Simulation summary

1. hydroxylated (101) face of α-cristobalite SiO2 with 4.9 OH nm⁻² present as single silanols, band of the bend of CH bonded to two C and Hf (mixed with the C-C stretch of CH bonded to two C and Hf; the 3rd highest in wavenumber of 5 such; 8 modes per cell) at the reacting site after the step O-Hf(C5H5)2Cl* + H2O → O-Hf(C5H5)2(OH)* + HCl (earlier: HfCp2Cl2 binds at O-H and loses Cl as HCl), lateral cell size 1.6 nm²: r²SCAN+rVV10 (remark: such values missed their lab check in r2SCAN+rVV10; the product may have lower forms) harmonic wavenumber of the lowest mode in the band 1032 cm-1, highest harmonic normal-mode frequency within the band 1098 cm-1, band position in the harmonic approximation with the electric vector perpendicular to the surface 1084 cm-1, IR frequency in the harmonic approximation, with the E-field along the surface 1063 cm-1